First-principles data

scheelite-type yttrium vanadate, Fe substitutional on vanadium, sublattice concentration 1/4
functional: AK13
net spin moment of the cell: 3 μB
largest spin moment on one atom: 2.283 μB

Tl2YNaCl6 (R-3), (10-10) slab, film thickness 8.7 Å
functional: HSE
theoretical band gap: 4.7 eV

monoclinic Ga2S3 (Cc), Ge substituting for Ga (site 2 of 2), 1 in 12
functional: r²SCAN
remark: doubtful: a missing or small moment may come from starting with too little spin, or none
substitution energy: 2.3 eV

Zn2Zr4S (C2/m), (100) slab, film thickness 8.9 Å
functional: HSE
density of states within about 0.2 eV of the Fermi level: 0.817 states/eV per atom

MgV4GaC2 (P-6m2)
functional: GGA-PBEsol
volume: 12 Å³ per atom

ordered Hf1.5Zr0.5MoGe2 (Amm2)
functional: optB86b-vdW
theoretical band gap: 0.0 eV

Y3MoC3 (Cmcm), neutral C vacancy (site 2 of 2), 28-atom cell
functional: DFT-LDA
density of states within about 0.4 eV of the Fermi level: 0.560 states/eV per atom

Mo2Ba4SO7 (C2/m)
functional: GGA-PBEsol
density of states within about 0.4 eV of the Fermi level: 0.405 states/eV per atom
shear modulus (Hill average): 47.20 GPa
Young's modulus (Hill average): 124.4 GPa
highest zone-centre vibration of the computed cell: 618.3 cm⁻¹
energy of mixing from Ba2MoO4 and Ba2MoS4 in the I4/mmm structure: 123.2 meV/atom
Poisson's ratio (Hill average): 0.317

SiCN2 (Pmn21)
functional: HSE
volume: 9 Å³ per atom

Cd2MgTe3 (Cmc21), (110) slab, film thickness 13.5 Å
functional: r²SCAN
surface energy: 0.3 J/m²

uranium trisilicide (Pm-3m)
functional: HSEsol
density of states within about 0.2 eV of the Fermi level: 0.501 states/eV per atom
mean Fermi velocity: 5.837 10⁵ m/s

Al4Mg8Ba (I4/mmm)
functional: DFT-LDA
density of states within about 0.4 eV of the Fermi level: 0.406 states/eV per atom

CuBaAs (P213), neutral Cu vacancy defect, 24-atom simulation cell
functional: r²SCAN
mean outward shift of the defect site's first shell of neighbours: 0.094 Å
largest shift of a host atom: 0.218 Å

Ni2PdSc3 (P4/mmm), (110) slab, film thickness 9.0 Å
functional: WC
remark: doubtful: it includes the strain energy of another functional's geometry
surface energy: 1.6 J/m²

InCa3N3 (P63/m), (0001) slab, film thickness 10.0 Å
functional: HISS+SOC
ionization potential: 4.7 eV

MnFe8Si15 (I4mm)
functional: HSE
density of states within about 0.4 eV of the Fermi level: 0.107 states/eV per atom
spin polarisation near the Fermi level: 29.77 %
largest spin moment on one atom: 3.933 μB

zircon-type neodymium chromate(V), (110) slab, film thickness 5.1 Å
functional: HSE
ionization potential: 6.4 eV

Te2As2S (P-1)
functional: DFT-LDA
remark: doubtful: it includes the strain energy of another functional's geometry
formation energy: 0.0 eV per atom

LaPd2GeSb (P4/nmm), (110) surface, 8.9 Å film
functional: r²SCAN
work function: 4.1 eV

Ta3Sc2C4 (C2/m), (001) slab, film thickness 13.7 Å
functional: GGA-PBEsol
work function: 2.6 eV

Au2Cu3In (P-62m), (10-10) surface, 12.7 Å film
functional: HSE
theoretical band gap: 0.0 eV

Ir4Co4RhTi3 (P2/m)
functional: r²SCAN
formation energy: -0.5 eV per atom

2H-niobium(IV) selenide, Ta substitutional on Nb, sublattice concentration 1/8
functional: rMS-RPBEl
density of states within about 0.4 eV of the Fermi level: 0.702 states/eV per atom

Al4Ga2InN7 (R3m), C substitutional on N (site 5 of 7), sublattice concentration 1/21
functional: DD-PBE0
theoretical gap between filled and empty levels: 0.000 eV

IrBaCsH6 (F-43m), (110) slab, film thickness 5.8 Å
functional: vdW-DF
surface energy: 0.3 J/m²

Ba2PN3 (Cmcm)
functional: TASK
hole mass (harmonic mean over directions): 1.182 m_e

VTiO4 (Pca21)
functional: PBE0
remark: doubtful: the cells may differ in a second way, such as a distortion that only some of them made, so their differences needn't come from the stated change
theoretical widest gap near the Fermi level: 3.237 eV
theoretical gap between filled and empty levels: 3.237 eV

Mo3Ti2Si3 (C2/c), Ag substitutional on Ti, sublattice concentration 1/8
functional: HSE
density of states within about 0.4 eV of the Fermi level: 0.441 states/eV per atom

Bi2Ge3O9 (P63/m), C substitutional on Ge, sublattice concentration 1/6
functional: DD-PBE0
theoretical widest gap near the Fermi level: 5.542 eV
theoretical gap between filled and empty levels: 5.542 eV

Ag2Y3Si4 (C2/m)
functional: GGA-PBEsol
elastic Debye temperature: 397.5 K

Ti4Nb3 (I4/mmm), (101) surface, 9.7 Å film
functional: HSE
work function: 3.5 eV

In8Se (I4/mmm), (100) surface, 11.3 Å film
functional: GGA-PBEsol
surface energy: 0.4 J/m²